Calculated properties

With r2SCAN, we obtain for orthorhombic FrRb<sub>2</sub>PtO<sub>4</sub> (space group Immm, no. 71) an energy above hull of 0.0 meV/atom, a density of 6.15 g/cm³ and a formation energy with spin-orbit coupling of -1.193 eV/atom.